DFT results

With MACE-MPA-0 (machine-learned potential), we obtain for SmLiO₂ (R3̄m) a G_Hill of 25.06 GPa, a VRH Young's modulus of 69.00 GPa, a second-order elastic constant C11 of 167.6 GPa, a second-order elastic constant C12 of 58.15 GPa, a second-order elastic constant C13 of 45.99 GPa and a second-order elastic constant C33 of 205.0 GPa.
With PET-OMat-S+D3(BJ) (machine-learned potential), we obtain for ordered AlTe₀.₅Se₀.₅ (P3m1) a G_Hill of 12.51 GPa, a VRH Young's modulus of 32.72 GPa, a second-order elastic constant C11 of 76.58 GPa, a second-order elastic constant C12 of 24.63 GPa, a second-order elastic constant C13 of 10.11 GPa and a second-order elastic constant C33 of 35.74 GPa.
With MACE-MPA-0+D3(BJ) (machine-learned potential), we obtain for BaBi₂HfO₆ (R3) a G_Hill of 12.96 GPa, a VRH Young's modulus of 37.34 GPa, a second-order elastic constant C11 of 160.1 GPa, a second-order elastic constant C12 of 142.9 GPa, a second-order elastic constant C13 of 76.28 GPa and a second-order elastic constant C33 of 106.2 GPa.
Calculations on Ga₂TaSbO₈ (Cmmm) (under 6 GPa) with r²SCAN yield a G_Hill of 117.2 GPa, a VRH Young's modulus of 304.6 GPa, a Hill-averaged Poisson ratio of 0.300, a longitudinal sound speed in the polycrystalline material of 7.417 km s⁻¹ and a speed of sound (shear waves, polycrystal) of 3.965 km s⁻¹.
With EAM (force field), we obtain for ZrTa₂Fe₃ (P4/mmm) a G_Hill of 51.28 GPa, a VRH Young's modulus of 138.4 GPa, a second-order elastic constant C11 of 195.1 GPa, a second-order elastic constant C12 of 145.4 GPa, a second-order elastic constant C13 of 137.3 GPa and a second-order elastic constant C33 of 161.4 GPa.
Calculations on Hf₅Se₄ (I4/m) with SevenNet-0 (machine-learned potential) yield a G_Hill of 18.91 GPa, a VRH Young's modulus of 52.38 GPa, a second-order elastic constant C11 of 87.31 GPa, a second-order elastic constant C12 of 76.17 GPa, a second-order elastic constant C13 of 57.93 GPa and a second-order elastic constant C33 of 130.3 GPa.
Calculations on SmPdGe (Cmcm) with PET-OMat-S (machine-learned potential) yield a G_Hill of 34.63 GPa, a VRH Young's modulus of 91.80 GPa, a frequency of the highest optical mode at Γ in the computed cell of 207.9 cm-1, a Hill-averaged Poisson ratio of 0.326, a longitudinal sound speed in the polycrystalline material of 3.930 km s⁻¹ and a speed of sound (shear waves, polycrystal) of 1.999 km s⁻¹.
With GGA-PBEsol, we obtain for CaLiSeF (P4/nmm) (on the lattice of SrLiSeF) a G_Hill of 18.86 GPa, a VRH Young's modulus of 47.64 GPa, a second-order elastic constant C11 of 79.59 GPa, a second-order elastic constant C12 of 6.04 GPa and a second-order elastic constant C13 of 17.28 GPa.
With MACE-MPA-0 (machine-learned potential), we obtain for InAuSn (I4/mmm) a G_Hill of 5.98 GPa, a VRH Young's modulus of 17.31 GPa, a second-order elastic constant C11 of 63.17 GPa, a second-order elastic constant C12 of 53.70 GPa, a second-order elastic constant C13 of 45.48 GPa and a second-order elastic constant C33 of 83.19 GPa.
With SevenNet-0 (machine-learned potential), we obtain for Co₇Ni (Fm3̄m) a G_Hill of 56.90 GPa, a VRH Young's modulus of 151.5 GPa, a second-order elastic constant C11 of 197.0 GPa, a second-order elastic constant C12 of 126.6 GPa, a second-order elastic constant C44 of 78.53 GPa and a Hill-averaged Poisson ratio of 0.332.
With PET-MAD-S 1.6 (machine-learned potential), we obtain for PtPd2Mg (P4/mmm) a G_Hill of 48.72 GPa, a VRH Young's modulus of 130.7 GPa, a frequency of the highest optical mode at Γ in the computed cell of 267.4 cm-1, a Hill-averaged Poisson ratio of 0.342, a longitudinal sound speed in the polycrystalline material of 4.138 km s⁻¹ and a speed of sound (shear waves, polycrystal) of 2.030 km s⁻¹.
With PET-OMat-S (machine-learned potential), we obtain for ScCrMo4 (C2/m) a G_Hill of 62.69 GPa, a VRH Young's modulus of 168.8 GPa, a Hill-averaged Poisson ratio of 0.346, a longitudinal sound speed in the polycrystalline material of 5.617 km s⁻¹, a speed of sound (shear waves, polycrystal) of 2.723 km s⁻¹ and a Debye temperature from elastic constants of 363.5 K.
With PET-OMAD-S (machine-learned potential), we obtain for W₃As₄ (I4/mmm) a G_Hill of 98.11 GPa, a VRH Young's modulus of 244.1 GPa, a second-order elastic constant C11 of 305.2 GPa, a second-order elastic constant C12 of 151.4 GPa, a second-order elastic constant C13 of 80.52 GPa and a second-order elastic constant C33 of 229.5 GPa.
Calculations on MgZn₂SSe₂ (Imm2) with GGA-PBEsol yield a G_Hill of 23.94 GPa, a VRH Young's modulus of 63.67 GPa, a Hill-averaged Poisson ratio of 0.330, a longitudinal sound speed in the polycrystalline material of 4.704 km s⁻¹ and a speed of sound (shear waves, polycrystal) of 2.371 km s⁻¹.
Calculations on ordered Sn₀.₅Si₀.₅O₂ (F4̄3m) with SevenNet-l3i5 (machine-learned potential) yield a G_Hill of 21.03 GPa, a VRH Young's modulus of 58.88 GPa, a second-order elastic constant C11 of 112.9 GPa, a second-order elastic constant C12 of 91.07 GPa, a second-order elastic constant C44 of 32.55 GPa and a Hill-averaged Poisson ratio of 0.400.
With PET-MAD-S 1.6+D3(BJ) (machine-learned potential), we obtain for H₃CdSI₃ (P1) a G_Hill of 4.48 GPa, a VRH Young's modulus of 11.82 GPa and a Hill-averaged Poisson ratio of 0.319.